Q: What does HSE06 give for a thallium vacancy in monoclinic AlGeS₃Tl [P2₁/m]?
A: The transition level above valence band (0/-1) is 0.01 eV and the transition level below conduction band (0/-1) is 1.10 eV.

Q: What does r²SCAN with HSE06 band edges give for interstitial oxygen in calcium metasilicate-walstromite?
A: The emission width at 300 K (electron capture at charge -1) is 0.88 eV.

Q: What does r²SCAN+rVV10 give for a (1 1 0) slab of tetragonal GeIn₂Se [I4̄2d] (terminated by In over GeSe)?
A: The outer atoms move out from slab middle (In) is -0.53 Å.

Q: What does r²SCAN+rVV10 with HSE06 band edges give for interstitial P in chalcopyrite CdSnP2 [I-42d]?
A: The zero phonon line (hole capture at charge 0) is 0.90 eV and the relaxation energy (hole capture at charge 0) is 0.66 eV.

Q: What does r²SCAN with HSE06 band edges give for a lithium-on-copper antisite defect in tetragonal CuLiO [I4/mmm] (at the allowed chemical potentials that minimize its formation energy)?
A: The formation energy with Fermi level in mid gap is 0.36 eV.

Q: What does r²SCAN+rVV10 give for monoclinic O₄PPbTl [P2₁/m]?
A: The formation energy is -1.90 eV/atom.

Q: What does HSE06 give for calcium diffusing interstitially in ordered zincblende Si₀.₅Ge₀.₅ (+2 charge state)?
A: The migration barrier (in all three dimensions) is 1.57 eV.

Q: What does r2SCAN give for the (001) surface of SrCo2As2 [I4/mmm] (ending in half a plane of Sr over As)?
A: The tensile surface stress averaged over directions is 0.8 N/m.

Task: estimate the r²SCAN+rVV10 result for monoclinic magnesium hexafluoroantimonate (MgSb₂F₁₂) [C2].
Answer: layer ionisation energy 11.15 eV, layer electron affinity 5.56 eV, layer thickness between outermost nuclei 6.72 Å, layer spacing in the crystal 9.13 Å and shortest contact between layers 2.84 Å

Task: estimate the r²SCAN with HSE06 band edges result for a vanadium atom occupying an aluminum lattice site in tetragonal AgAl₃As₂Se₂ [P4̄m2] (Wyckoff 2f, x = 0.5, y = 0.5, z = 0.26) (remark: further charges may be stable).
Answer: unpaired electrons (charge +1) 1, unpaired electrons (charge 0) 2 and unpaired electrons (charge -1) 3

Task: estimate the r²SCAN+rVV10 result for the (001) surface of Cs4PbO4 [P21/c] (ending in 2 Cs over O).
Answer: empty surface states below conduction bottom 0.11 eV and tensile surface stress averaged over directions 0.5 N/m

Task: estimate the r2SCAN result for a (1 0 0) slab of tetragonal Ga₂MgMnRh₄ [P4/mmm] (terminated by MnRh₂Ga over MgRh₂Ga and, on the other side, terminated by MgRh₂Ga over MnRh₂Ga).
Answer: mean surface energy 1.90 J/m² and mean tensile surface stress averaged over directions 2.4 N/m

Task: estimate the r2SCAN result for a (1 1 1) slab of B20 GeRu (terminated by 3 Ru over 3 Ge, from the bulk band edges).
Answer: electron affinity 4.38 eV

Q: What does r2SCAN give for a configurationally random alloy of Fe₀.₂₅Mn₀.₇₅B₄ [Pnnm]?
A: The formation energy is -0.20 eV/atom.

Task: estimate the r²SCAN with HSE06 band edges result for a magnesium atom occupying an aluminum lattice site in orthorhombic aluminum molybdate (Al₂Mo₃O₁₂) [Pbcn].
Answer: emission width at 300 K (electron capture at charge 0) 0.62 eV

Task: estimate the r²SCAN with HSE06 band edges result for a tin atom occupying an indium lattice site in trigonal ordered AgIn₀.₅Ga₀.₅O₂ [P3̄m1].
Answer: transition level above valence band (+1/0) 1.70 eV and transition level below conduction band (+1/0) 0.05 eV

Task: estimate the r²SCAN+rVV10 result for a (0 1 0) slab of triclinic C₁₈H₃₂MnN₂O₈P₂ [P1̄] (terminated by H over H, CH (out of CH₂O), 2 H (out of C₂H₃), H, C₂H (out of C₂H₃), CO, HO (out of CH₂O), H, P and 2 H).
Answer: computed gap at face 0.79 eV

Task: estimate the r2SCAN result for a (1 0 1) slab of monoclinic AsCu₃S₂Se₂ [C2] (terminated by AsCu3S2Se2 over AsCu3S2Se2).
Answer: surface energy 0.30 J/m2

Q: What does HSE06 give for Mg on Ga's site next to a vacancy of P in zinc-blende GaP [F-43m] (remark: v_P can rearrange into a lower defect)?
A: The binding energy (positive if they attract) (Mg_Ga(-1) + v_P(+3) → Mg_Ga–v_P(+2)) is 1.31 eV, the binding energy (positive if they attract) (Mg_Ga(-1) + v_P(+1) → Mg_Ga–v_P(0)) is 1.05 eV, the binding energy (positive if they attract) (Mg_Ga(-1) + v_P(0) → Mg_Ga–v_P(-1)) is 0.91 eV, the binding energy (positive if they attract) (Mg_Ga(-1) + v_P(-1) → Mg_Ga–v_P(-2)) is 0.30 eV and the binding energy (positive if they attract) (Mg_Ga(-1) + v_P(-2) → Mg_Ga–v_P(-3)) is 0.19 eV.

Q: What does r²SCAN with HSE06 band edges give for a zirconium vacancy in monoclinic Nb₂O₈ZnZr [P2] (remark: further charges may be stable)?
A: The transition level above valence band (+2/0) is 0.95 eV, the transition level below conduction band (+2/0) is 3.91 eV, the transition level above valence band (0/-4) is 1.73 eV and the transition level below conduction band (0/-4) is 3.13 eV.

Q: What does HSE06 give for a (1 1 2) slab of tetragonal ordered ZnTe₀.₅Se₀.₅ [P4̄m2] (terminated by Zn₂TeSe over Zn₂TeSe, from the bulk band edges)?
A: The ionization potential is 5.81 eV.

Q: What does HSE06 give for a (1 1 1) slab of monoclinic C₁₀H₁₂Br₄N₂Pb [C2/m] (terminated by Br over Br and 2 H, from the bulk band edges)?
A: The electron affinity is 4.93 eV.

Task: estimate the r2SCAN result for a dilute Al solute in Pt2Si [I4/mmm] (remark: it replaces Si).
Answer: heat of solution at saturation 0.00 eV and change of volume 1.6 Å³ per solute atom

Task: estimate the r2SCAN result for the (0001) surface of ZnFeIrO6 [P-31c] (ending in half a plane of Zn over 3 O).
Answer: moment within spheres of topmost atoms (Fe) 2.04 μB and moment within spheres of topmost atoms (Ir) 0.77 μB

Task: estimate the r2SCAN result for a (3 1 0) slab of monoclinic HfNb₈ [C2/m] (terminated by HfNb₈ over HfNb₈).
Answer: outer atoms move out from slab middle (Nb) -0.12 Å and outer atoms move out from slab middle (Hf) 0.00 Å

Task: estimate the r2SCAN result for the (10-11) surface of Hf2MnFe3 [R-3m] (ending in Hf over Fe and, on the other side, ending in MnFe2 over Hf).
Answer: mean surface energy 2.45 J/m² and mean tensile surface stress averaged over directions 0.4 N/m

Q: What does r²SCAN+rVV10 give for the (100) surface of La3Au3Bi4 [I-43d] (ending in half a plane of La2Au2 over 2 Bi)?
A: The surface energy is 1.13 J/m2.

Q: What does r²SCAN+rVV10 with HSE06 band edges give for an aluminum atom occupying a silicon lattice site in stannite Cu₂SiTe₄Zn (at the allowed chemical potentials that minimize its formation energy)?
A: The formation energy with Fermi level at valence band top (charge 0) is 0.43 eV and the formation energy with Fermi level at valence band top (charge -1) is 0.47 eV.

Task: estimate the r²SCAN with HSE06 band edges result for chalcopyrite copper indium diselenide [I4̄2d].
Answer: p type limit above valence band -0.17 eV and n type limit below conduction band -0.20 eV

Q: What does r²SCAN+rVV10 with HSE06 band edges give for a magnesium atom occupying a neodymium lattice site in rhombohedral KNdS₂ [R3̄m] (at the allowed chemical potentials that minimize its formation energy) (remark: further charges may be stable)?
A: The formation energy with Fermi level in mid gap is 0.58 eV.

Q: What does HSE06 give for a (0 0 1) slab of triclinic CsO₂PS [P1̄] (terminated by S over Cs, from the bulk band edges)?
A: The electron affinity is 0.74 eV.

Q: What does HSE06 give for Si vacancy in α-quartz SiO2 [P3221] (remark: shallow levels aren't counted)?
A: The highest stable charge is 0 e.